When an O atom (bonded to 1 In and 2 Ga; 2.89 Å from the defect) at an O vacancy (charge +2; the missing O was bonded to 2 In and 2 Ga; nearest metals In at 2.3 Å, Ga at 2.5 Å, In at 2.6 Å, Ga at 3.0 Å and Ga at 3.3 Å) in low-density amorphous InGaZnO$_4$ (5.53 g/cm³) is calculated with HSE06 on r²SCAN geometries (remark: such values missed their lab check; a learned potential made the glass), the quadrupole coupling C_Q of ¹⁷O is 5.81 MHz.
When substitutional Ta on the Mo site in freestanding 2H-MoS$_2$ monolayer is calculated with rev-vdW-DF2 (remark: a lower bound, as the guest's own compounds aren't counted; not checked against measurements), the formation energy when neutral (Mo-rich, with Ta from bcc Ta) is -0.19 eV and the formation energy when neutral (S-rich, with Ta from bcc Ta) is -2.87 eV.
We ran r²SCAN+rVV10 on the reaction OH* + CF3COOH → O2CCF3* + H2O (surface group's replacement) on hydroxylated TiO$_2$ (anatase) (001), 4.7 terminal OH/nm^2 (slab model with a 1.28 nm² lateral cell) (remark: not checked against measurements; a higher saddle may lie on the way; the saddle covers only a later part of the step) and found that its activation barrier (from the adsorbed state) is 0.11 eV, its transition-state energy (relative to the separated reactants) is -0.85 eV, its reverse barrier (from the adsorbed products) is 0.03 eV and its overall barrier (largest rise from any state to a later one, desorption included) is 0.89 eV.
We ran DFT (LDA) on rutile-phase TiO$_2$ with 1 substitutional Ge on the Ti sublattice per 8-formula-unit supercell ((101) epitaxy on SnO$_2$, misfit fully accommodated elastically, film symmetry P1) (remark: not checked against measurements) and found that its strain energy relative to the stress-free cell is 154.7 meV per formula unit, its mean in-plane stress (positive if tensile) is 13.1 GPa, its strain imposed on the film's plane through the basal lattice constant (positive if tensile) is 4.23 % and its strain imposed on the film's plane through lattice constant c (positive if tensile) is 9.47 %.
When a H$_{i}$ center in 2H-WS$_2$ (2H polytype, at the measured lattice, charge +1, atom: S with 3 W at 2.40 to 2.44 Å, 2.4 Å from the defect) is calculated with PBEsol ΔSCF on r²SCAN geometries (remark: such values missed their lab check, which had only other elements), the core-level S 2p binding-energy shift (relative to the perfect crystal) is 0.52 eV.
When the decomposition of surface-bound CH$_2$NH to surface-bound CH$_2$N and hydrogen adatom on Ru(10-15) is calculated with rev-vdW-DF2, the N-H distance in the transition state (breaking bond) is 1.53 Å, the magnitude of the transition state's imaginary frequency (rigid slab) is 1278 cm-1, the net Bader charge on the adsorbate in the transition state is -0.58 e and the zero-point correction to the forward barrier is -0.25 eV.
When gaseous GaEt3 (name: triethylgallium (TEGa)) is calculated with PBE0-D3(BJ)//ωB97X-D3(BJ) (remark: not checked against measurements; the ion is at best metastable), the adiabatic electron affinity is -0.02 eV and the anion vertical detachment energy is 0.72 eV.
When off-center Cl on the Hf site in HfAl (Cmcm) is calculated with DFT (r2SCAN), the relaxation volume (192-site supercell) is 3.3 Å³, the distance from the defect atom to the nearest Al atom is 2.57 Å and the displacement of the Cl defect atom from the center of its site is 1.06 Å.
We ran r²SCAN+rVV10 on one H2O molecule in amorphous hydrogenated carbon (a-C:H) containing 36 at.% hydrogen (C$_{96}$H$_{54}$ model) (at one cell's bottleneck, in a ring of 24 C atoms, centred 1.65 Å from the nearest atom of the undisturbed glass, closest contact H to C 1.77 Å, at the transition state) (remark: the glass is a bond-switching model; for the intact gas, which may also react with the glass) and found that its Bader charge of the molecule is -0.08 e, its longest bond length in the molecule is 0.970 Å, its largest displacement of an atom of the glass is 0.54 Å and its strain energy of the glass is 0.41 eV.
When ZrCl$_4$ on β-Si$_3$N$_4$(0001) with surface coverages of 6.0 OH/nm² and 6.0 NH/nm² (not dissociated, surface concentration 0.67E14 cm-2) is calculated with r²SCAN+rVV10 (remark: not checked against measurements; the surface is metastable, as it has a lower form; a bond of the surface opens), the adsorption energy (negative if bound) is -1.41 eV.
When polar orthorhombic ZrO$_2$ (space group 29) with cation-site Mg at 3.12% and compensating O vacancies on 1.56% of the O sublattice ((111) film, ε$_{xx}$ = ε$_{yy}$ = +1%, single SQS cell (Zr$_{31}$MgO$_{63}$), lowest unconstrained switching pathway found, 32 f.u. switched) is calculated with r²SCAN+rVV10, the volume per cation site (at the transition state) is 34.06 Å³ and the calculated band gap (at the transition state) is 4.36 eV.
When an O atom (bonded to 4 Zn; 3.85 Å from the defect) at an O vacancy (charge +2; the missing O was bonded to 2 In and 2 Zn; nearest metals In at 2.1 Å, Zn at 2.6 Å, Zn at 2.6 Å, In at 2.7 Å and Zn at 3.2 Å) in amorphous In-Zn oxide (In:Zn = 1:3) is calculated with DFT (r2SCAN) (remark: not checked against measurements; a learned potential made the glass; includes a lasting rearrangement of the glass; without the cell's charged background, about 0.2 eV higher per unit of positive charge; with the core hole its sign may differ), the initial-state O 1s binding-energy shift (relative to its element's mean in the defect-free film) is -0.30 eV and the initial-state O 1s binding-energy shift (relative to the same atom without the defect) is -0.14 eV.
We ran HSE06 (relaxed in HSE06) on V_O in a-In-Ga-O (In:Ga = 1:5) (E$_F$ at CBM, ½O$_2$ as reference state, 180-atom structure no. 4) (remark: a learned potential made the glass; not checked against measurements; corrected for the glass's own relaxation) and found that its lowest formation energy plus long-range migration barrier (charge +2) is 4.30 eV.
When Ni(CO)$_4$(g) + 2 SiH$_3$N(CH$_3$)$_2$(g) → NiSi$_2$(s) + 2 CH$_3$NCH$_2$(g) + 4 CO(g) + 4 H$_2$(g) is calculated with optB88-vdW//rev-vdW-DF2 (remark: this method missed its lab check, putting depositions too far uphill), the electronic reaction energy is 4.58 eV, the reaction free energy with each gas at 1 bar (200 °C) is -0.31 eV, the reaction free energy with each gas at 1 bar (300 °C) is -1.19 eV and the reaction free energy with each gas at 1 bar (400 °C) is -2.07 eV.
We ran hybrid DFT (HSE06) on Cu on Si's site in zinc-blende GeSi (F-43m) (remark: less sure for a partly filled d or f shell; a charge may not be stable; a lower state may be missing; this method missed its lab check) and found that its transition level above valence band (-1/-2) is 0.92 eV and its transition level below conduction band (-1/-2) is 0.17 eV.
We ran transition-state theory on optB88-vdW//r²SCAN+rVV10 on the reaction aniline → NHPh* + H* (by N-H scission) on clean RuO$_2$(110) surface (surface cell area 1.18 nm², p = 10 Pa) (remark: r2SCAN+rVV10 missed its lab check on sticking probabilities; its electronic state is in doubt; r2SCAN+rVV10's magnetism here may be an artefact) and found that its log10 of the rate constant of the reaction from the adsorbed state in s⁻¹ (250 °C) is 10.6.
We ran LC-ωPBE-D3(BJ)/SMD//B3LYP-D4 on the Si(OH)$_3$-OB(OH)$_2$ + HF + H$_3$O⁺ reaction in water (Si-O cleavage, borosilicate glass cluster model) (1 M pre-complexed etchant, +3 explicit H2O, associative route) (remark: this method missed its lab check; the change with temperature is unreliable) and found that its log10 of the Eyring rate per bond in s⁻¹ (80 °C, 1 mol/L of preassociated etchant) is 2.1.
We ran hybrid DFT (HSE06) on lead atom replacing tin in a free-standing 1T-SnS$_2$ monolayer (remark: a charge is only barely stable) and found that its most stable charge with Fermi level in mid gap is 0.00 e, its highest stable charge is 2 e and its lowest stable charge is -1 e.
We ran rev-vdW-DF2 on gaseous TaF5 in the saturated vapor over solid Ta4F20 (molecular crystal, space group C2/m, 1 formula unit per primitive cell) (remark: this method missed its lab check on differences between like compounds; melting and decomposition are ignored; a very soft mode may overstate the entropy and pressure; this functional's sublimation energies depend on the pseudopotentials) and found that its mole fraction (at the temperature where the vapor pressure is 1 Torr) is 0.014.
When the isolated neutral I–Ba diatomic system (lowest electronic state found, relative to the separated-atom limit) is calculated with scalar-relativistic PBE0 (remark: not checked against measurements), the interaction energy (2.4 Å apart) is -0.755 eV and the interaction energy (2.6 Å apart) is -2.575 eV.
We ran HSE06-D3(BJ)//r²SCAN+rVV10 on the reaction Al(CH3)3(g) + NH2* → NH(Al(CH3)2)* + CH4(g) (exchange with a surface group; the two bonds swap partners) at a surface Ga atom on otherwise clean GaN(10-10) (a neighbouring N bears H, 1.32 nm² cell) (remark: not checked against measurements) and found that its activation barrier (from the adsorbed state) is 1.80 eV, its transition-state energy (relative to the separated reactants) is -0.62 eV and its reverse barrier (from the adsorbed products) is 1.48 eV.
When V$_{O}$-V$_{O}$ in cubic Y$_2$O$_3$ (Ia-3) (charge -1, spin 1/2, about C2 symmetry, nucleus: Y with 6 O at 2.24 to 2.38 Å, 3.95 Å from the atom with the most spin, mean of 2 alike) is calculated with DD-PBE0 on HSE06 geometries (remark: hardly checked against measurements for such a metal; the orbital term is left out, and may be large; the isotropic part lacks core polarization), the isotropic ⁸⁹Y hyperfine coupling a is -3.40 MHz and the axial ⁸⁹Y hyperfine coupling b (A∥ = a + 2b) is -1.11 MHz.
When the [010]-oriented step edge on the (100) face of Ir (Fm-3m) (obtained from the unreconstructed stepped (701) surface with single-layer steps and 13.4 Å terraces) is calculated with LDA on rescaled PBEsol geometries (remark: the same calculation in r2SCAN+rVV10 missed its lab check), the step formation energy per period is 563 meV and the step formation energy per length is 147.1 meV/Å.
We ran DFT-PBEsol on antipolar orthorhombic Pbca HfO$_2$ with a neodymium cation fraction of 18.8% and a compensating oxygen-vacancy concentration of 4.69% of O sites (stress-free, Hf$_{26}$Nd$_6$O$_{61}$ SQS supercell, one configuration) (remark: not checked against measurements; the antipolar phase is strongly distorted; 4f levels left out) and found that its calculated band gap (counting any defect levels) is 3.73 eV.